Si-site Au (Au_Si) in 4H-SiC (4H polytype, hexagonal (h) Si site, neutral, 3 unpaired electrons, 1e20 defects/cm³, averaged over directions) was studied in HSE06 (partly with r2SCAN force constants) + T-matrix and Boltzmann transport (remark: the same calculation in r2SCAN missed its lab check; leaves out scattering by the defect's spin or reorientation; from a small supercell, whose images affect the defect strongly), where its reduction of the lattice thermal conductivity at 300 K equals 70 % and its added thermal resistivity at 300 K equals 4.9 m K/kW.
Within PBEsol (partly with r2SCAN force constants) + T-matrix and Boltzmann transport, Ga-site Zn (Zn_Ga) in corundum-type Ga2O3 (charge -1, no free-carrier scattering, 1e20 defects/cm³, averaged over directions) (remark: the same calculation in r2SCAN missed its lab check on dopants that give free carriers; the defect's scattering is probably a little low) is found to have a reduction of the lattice thermal conductivity at 300 K of 2.6 % and an added thermal resistivity at 300 K of 1.7 m K/kW.